We ran DFT (PBEsol) on Hf2Zr4CO2 (space group C2/m) and found that its V/N is 15.6 A^3/atom.
We ran HSE06 hybrid DFT on ScMnPb (space group P4/nmm) and found that its computed band gap is 0.00 eV.
We ran DFT (PBEsol) on HfZrGa2 (space group I-4m2, tetragonal) and found that its V/N is 18.4 A^3/atom.
When a (10-10)-oriented surface of MgSc2B6 (space group P6/mmm, hexagonal) (9.3-Å-thick slab) is calculated with WC, the work function Φ is 3.52 eV.
When the point defect Pb_{Hf} in HfNb5C3N3 (space group P3m1, trigonal) (1/4 substitution) is calculated with DFT (PBEsol), the average DOS within approximately ±0.4 eV of the Fermi level is 0.342 states/eV per atom.
We ran r2SCAN meta-GGA on a (100)-oriented surface of Mg3Rh2Zn4 (space group C2/m, monoclinic) (16.6-Å-thick slab) and found that its average nearest-neighbor distance ⟨d_NN⟩ is 2.638 Å, its height difference between the highest and lowest nuclei in the film is 15.79 Å and its smallest interatomic separation is 2.515 Å.
We ran r2SCAN meta-GGA on the point defect Ga_{Sn} in SnGe3O8 (space group P2/m, monoclinic) (1/4 substitution) and found that its cell parameter a is 4.479 Å, its unit-cell edge length b is 2.938 Å, its c is 9.006 Å, its doped-site bond distance d_avg, averaged over the 6 nearest neighbours is 1.967 Å and its atomic volume change ΔΩ/Ω_0 is -0.986 %.
We ran DFT-LDA on the (110) surface of Mn3Pt2Ni5 (space group Pmmm) (8.4 Å film) (remark: doubtful: it includes the strain energy of another functional's geometry) and found that its γ_surf is 2.57 J m⁻².
We ran r2SCAN meta-GGA on a (110)-oriented surface of Sr5MgIn4 (space group P4/mmm, tetragonal) (11.4-Å-thick slab) and found that its work function Φ is 2.88 eV.
We ran EV93 on a (110)-oriented surface of Fr2NiCl6 (space group Fm-3m, cubic) (10.9-Å-thick slab) and found that its ionisation energy is 6.34 eV.
We ran DFT (PBEsol) on AlB2P2As (space group C2, monoclinic) and found that its reciprocal of the direction-averaged inverse hole effective mass is 0.267 m₀, its VRH shear modulus G is 87.34 GPa, its polycrystalline Young's modulus (Hill) is 211.5 GPa, its isotropic Poisson ratio (VRH) is 0.211 and its H_V (empirical estimate) is 13.19 GPa.
We ran r2SCAN+rVV10 on the neutral point defect Va_{Ga} (10-fold site) in MnFe6Ga6 (space group Immm, orthorhombic) (26-atom cell, chemical potentials of the pure elements) (remark: doubtful: it includes the strain energy of another functional's geometry) and found that its defect formation energy is 1.71 eV.
We ran PET-OMat-S (machine-learned potential) on the neutral point defect Va_{Ba} in Ba2Ag4Bi3Sb (space group P-4m2, tetragonal) (30-atom cell, chemical potentials of the pure elements) and found that its defect formation energy is 3.08 eV.
When a (11-20)-oriented surface of Ag2Al7 (space group P-31m, trigonal) (10.2-Å-thick slab) is calculated with optB88-vdW (remark: doubtful: it includes the strain energy of another functional's geometry), the γ_surf is 0.98 J m⁻².
We ran DFT (PBEsol) on Bi2SeO6 (space group Ccce, orthorhombic) and found that its heat of formation is -1.08 eV/atom.
When Hf5Ru4In (space group P4/mmm, tetragonal) is calculated with DFT (PBEsol), the lowest ω_opt(Γ) (< 0 if imaginary) is 44.02 cm-1.